crystal	space group	system	theory	remark	result
YRu2Ga2C	P4/mmm	point defect Fe_Ru, site fraction 1/8	HSE12s	-	electronic density of states near the Fermi level (within about 0.4 eV) 0.305 states/eV per atom
BaZn2Si2 (100)	I4/mmm	4.4 Å slab	PET-OMAD-S (machine-learned potential)	-	surface energy per unit area 0.80 J m⁻²
NiAsS	P213	neutral Ni-on-As antisite, 24-atom cell, from the pure elements	rVV10	doubtful: it includes the strain energy of another functional's geometry	ΔE_f 1.31 eV
Zr2Ti2VN5	I4mm	(110) surface, 8.7 Å film	GGA-PBEsol	-	surface energy per unit area 1.31 J m⁻²
MgSO4	I-4	(100) surface, 5.2 Å film	GGA-PBEsol	-	electron affinity 2.70 eV
Mn2SnS6	C2/m	neutral point defect V_S (next to 1 Mn and 2 Sn), calculated in a cell of 27 atoms	r2SCAN+rVV10	-	computed electronic gap between occupied and empty levels 0.000 eV
In3GaSeS3	Pm	neutral point defect V_In (next to 1 In, 2 S and 1 Se), calculated in a cell of 32 atoms	HSE06	-	computed width of the largest electronic gap close to E_F 1.093 eV; computed electronic gap between occupied and empty levels 1.093 eV; M_tot per cell 1 μB; maximum spin magnetic moment on a single atom 0.539 μB
TiRu2IrCo4	C2/m	point defect Zn_Co (site 1 of 3), site fraction 1/16	HSE06	doubtful: it includes the strain energy of another functional's geometry	energy of substitution -14.05 eV
Cs2SnF6 (cesium hexafluorostannate)	Fm-3m	point defect K_Cs, 12.5% K doping	GGA-PBEsol	-	a 9.082 Å; average bond length at the dopant site (12 nearest neighbors) 3.155 Å; relative change in volume per atom -2.105 %
SrNbO3	I4/mcm	neutral O vacancy (6-fold site), 40-atom cell, from the pure elements	TM	doubtful: it includes the strain energy of another functional's geometry	ΔE_f 6.19 eV
MgYAu4Al2	R-3m	neutral point defect V_Al, 32 atoms per supercell, pure elements as reference	GGA-PBEsol	-	ΔE_f 1.48 eV
Ca2AuGa	Fm-3m	neutral point defect He_i, 32 atoms per supercell, pure elements as reference	PET-MAD-S 1.6 (machine-learned potential)	-	ΔE_f 1.62 eV